| Compound | Case | Method | Remark | r(Cl-In), bond formed, in the product geometry [Å] | r(Ga-N), bond formed, in the product geometry [Å] |
|---|---|---|---|---|---|
| otherwise clean InN(10-10) | reaction GaCl2* → GaCl* + Cl* (decomposition of an adsorbed fragment; the group's Cl moves to a surface In atom that is three or more bonds from its site, and its Ga atom bonds to a surface N atom that is two bonds from its site) at two bonded surface atoms (In-H and N-GaCl2), 1.61 nm² cell | r²SCAN+rVV10 | the surface rearranged as it relaxed | 2.76 | 2.03 |